Calculated properties

CaRuIrB2 in I-4m2, 193Ir Mössbauer spectrum by r2SCAN => quadrupole splitting (QS) at the Ir site 6.40 mm/s, electric field gradient Vzz at Ir 41.5 ×10²¹ V/m², iridium electric field gradient (EFG) asymmetry parameter 0.00
tetragonal intermetallic Zr5AuZn4 in P4/mmm, tetragonal by r2SCAN => electric field gradient Vzz at Au -17.2 ×10²¹ V/m², gold electric field gradient (EFG) asymmetry parameter 0.00, magnitude of e²qQ/h at the Au site 227 MHz, highest nuclear quadrupole resonance frequency of gold 114 MHz
rhombohedral KBe2(BO3)F2 in R-3c, rhombohedral, at a temperature of 300 K by r2SCAN => lattice heat conductivity 3.7 W/(m·K), lattice contribution to thermal conductivity in the isotopically pure limit 3.8 W/(m·K), lattice thermal conductivity κL for 100 nm grains 3.5 W/(m·K), phononic thermal diffusivity 1.7 mm²/s, heat-capacity-weighted anharmonic linewidth (% of frequency) 3.9 [expt.: KBe2(BO3)F2 (R32): thermal conductivity 2.5 W/(m K) (single crystal)]
monoclinic potassium americium fluoride (K4AmF10) in C2/m, monoclinic by r2SCAN => magnitude of ms(Am) with SOC 3.58 μB
hexagonal rubidium zinc beryllium fluoride (RbZnBe3F9) in P-6c2, hexagonal, at a temperature of 300 K by r2SCAN => percentage share of four-phonon interactions in the scattering of heat-conducting phonons 11, off-diagonal contribution to lattice thermal conductivity in percent 37
Ni7IrPt4 in P-3m1 by r2SCAN => avg. Bader charge (Ni) 0.25 e, avg. Bader charge (Ir) -0.30 e, avg. Bader charge (Pt) -0.36 e
ScRh2IrB in P4/mmm by r2SCAN => magnitude of e²qQ/h at the B site 0.296 MHz, highest nuclear quadrupole resonance frequency of boron 0.148 MHz
HgGaCl in P-1 by r2SCAN+rVV10 => E_hull 123 meV atom⁻¹, N(EF) 0.06 per eV per atom, bare linear specific-heat coefficient γb 0.45 mJ/(mol K²)
orthorhombic barium gold protactinium sulfide (Ba2AuPaS5) in Cmc2_1, orthorhombic by r2SCAN+rVV10 => electric field gradient Vzz at Au 33.8 ×10²¹ V/m², gold electric field gradient (EFG) asymmetry parameter 0.60, magnitude of e²qQ/h at the Au site 447 MHz, highest nuclear quadrupole resonance frequency of gold 236 MHz
tetragonal lanthanum germanide (La3Ge2) in P4/mbm, tetragonal by r2SCAN => bare plasma frequency ωpl 1.54 eV, Fermi-surface rms average of vF 2.30 ×10⁵ m/s, ρλ 52.6 ×10⁻¹⁶ Ω m², plasma frequency along the direction where it is lowest 1.53 eV, maximum plasma frequency 1.56 eV, ρλ product along the best axis 49.2 ×10⁻¹⁶ Ω m²
tetragonal intermetallic ScMgRu4Ga2 in P4/mmm, tetragonal by r2SCAN => magnetic ordering (Curie) temperature 128 K
tetragonal intermetallic TaCoRu2 in P4/mmm, tetragonal by r2SCAN (remark: With all its spins parallel, the crystal lies 26 meV per spin above this order in r2SCAN, which is far less than in the model. So its spins don't follow the model, and none of these values can be relied on) => Néel temperature TN 324 K, T_ord (mean field) 422 K, Curie–Weiss temperature 4.1 K, max. magnon speed 64 km/s, lowest spin-wave speed c_min 51 km/s
y-Y2Si2O7, vanadium replacing Y by r2SCAN with HSE06 band edges (remark: further charges may be stable) => zero-phonon line for hole capture in charge state -1 4.31 eV, Franck-Condon shift dFC for capture of a hole by a center of charge -1 1.19 eV, mean energy of the phonons coupled to hole capture by a centre of charge -1 70 meV, HR factor S, lower limit (h⁺ capture, charge state -1) 16.9, classical hole capture barrier from the configuration coordinate diagram (initial charge -1) 2.05 eV, free-to-bound emission peak (radiative hole capture, initial q = -1) 3.12 eV
tetragonal intermetallic TaRhPdPt in I-4m2, tetragonal by r2SCAN => electric field gradient Vzz at Pt 7.16 ×10²¹ V/m², platinum electric field gradient (EFG) asymmetry parameter 0.00
orthorhombic CeEuAgTe2Se in Cmcm, orthorhombic by r2SCAN+rVV10 shifted to the HSE06 gap => calculated absorption threshold measured from the band-gap energy 0.25 eV, absorption threshold for vertical transitions at α = 10 μm⁻¹ 1.82 eV, α at 589 nm (direct transitions only) 7.9 per μm, η_max of an ideal 0.5 μm thick solar cell (direct transitions only) 24.7 %
orthorhombic La2TeO6 in P2_12_12_1, orthorhombic, conduction electrons by HSE06 + SOC => thermopower at 300 K for a doping level of 1e+21 cm⁻³ -14 uV/K
TiO2(100) (rutile type)–Sn(100) interface by r2SCAN+rVV10 (remark: this method failed a lab check: a work of adhesion's change between two substrates) => work of separation 0.56 J m⁻², metal–substrate work of adhesion Wa (not exceeding 2σ_metal) 0.56 J m⁻², wetting angle θ 93 deg
TiCu3Au4 in Pmma by r2SCAN => titanium electric field gradient (EFG) asymmetry parameter 0.27
orthorhombic barium neodymium gallium oxide (BaNdGaO4) in P2_12_12_1, orthorhombic, vanadium replacing Ga by r2SCAN with HSE06 band edges (remark: 4f levels left out) => (-2/-3) thermodynamic transition level below the conduction band edge 0.72 eV, (-3/-4) thermodynamic transition level below the conduction band edge 0.02 eV
NbN/SiGe(110) contact by r2SCAN => interface energy 1.22 J m⁻²
orthorhombic cesium gold niobium sulfide (Cs2AuNbS4) in Fddd, orthorhombic by r2SCAN+rVV10 => electric field gradient Vzz at Au -14.2 ×10²¹ V/m², gold electric field gradient (EFG) asymmetry parameter 0.17
rhombohedral LaAlO3 in R-3c, rhombohedral, F replacing O next to Mg replacing Al (F(O)–Mg(Al)) by PBE0 (remark: a level of F_O–Mg_Al may be missing) => (+2/+1) thermodynamic transition level above the valence band edge 0.46 eV, (+1/0) thermodynamic transition level above the valence band edge 0.58 eV
monoclinic cesium strontium neptunium selenide (Cs3Sr2NpSe6) in C2/m, monoclinic by r2SCAN+rVV10 shifted to the HSE06 gap => calculated absorption threshold measured from the band-gap energy 0.31 eV, absorption threshold for vertical transitions at α = 10 μm⁻¹ 2.09 eV, α at 589 nm (direct transitions only) 11 per μm, η_max of an ideal 0.5 μm thick solar cell (direct transitions only) 23.7 %
rhombohedral potassium gadolinium oxide (KGdO2) in R-3m, rhombohedral by r2SCAN + SOC => mL(Gd) with spins along the a direction 0.016 μB, m_orb(Gd) for M ∥ [0.16 0.32 1] 0.018 μB